We ran HSE06 on r²SCAN geometries on a Zn atom (bonded to 4 O at 1.93 to 1.99 Å) in amorphous In-Zn-O with In:Zn = 1:2 (non-defective cell, melt-quench realization 6) (remark: such values missed their lab check; a learned potential made the glass) and found that its C_Q (e²qQ/h) of ⁶⁷Zn is 17.0 MHz.
When a Zn atom (bonded to 3 O and 1 H; to 4 O without the defect; 1.93 Å from the defect) at interstitial H (charge -1; as H on metal; nearest metals Zn at 1.7 Å, Zn at 1.7 Å, Zn at 1.9 Å, Zn at 3.1 Å and Zn at 3.2 Å) in amorphous In-Zn-O with In:Zn = 1:5 is calculated with LAK on r²SCAN geometries (remark: such values missed their lab check; a learned potential made the glass; usually not the lowest form at this charge), the C_Q (e²qQ/h) of ⁶⁷Zn is 17.0 MHz.
When a Zn atom (bonded to 4 O; 3.81 Å from the defect) at interstitial H (charge -1; as a hydroxyl; nearest metals In at 2.7 Å, Zn at 2.7 Å, Ga at 2.8 Å, Zn at 2.8 Å and Zn at 3.3 Å) in amorphous In-Ga-Zn-O (In:Ga:Zn = 5:1:6) is calculated with LAK on r²SCAN geometries (remark: such values missed their lab check; a learned potential made the glass; it may ionize in a larger cell; metals trap two of the electrons, and in HSE06 such forms are almost never as stable as charge +1), the C_Q (e²qQ/h) of ⁶⁷Zn is 16.5 MHz.
When a Zn atom (bonded to 4 O; 3.59 Å from the defect) at interstitial H (charge -1; as a hydroxyl; nearest metals Zn at 2.4 Å, Zn at 2.5 Å, Zn at 2.6 Å, Zn at 2.6 Å and Ga at 3.2 Å) in amorphous Ga-Zn oxide (Ga:Zn = 1:2) is calculated with LAK on r²SCAN geometries (remark: such values missed their lab check; a learned potential made the glass; metals trap two of the electrons, and in HSE06 such forms are almost never as stable as charge +1; includes a lasting rearrangement of the glass), the C_Q (e²qQ/h) of ⁶⁷Zn is -48.2 MHz.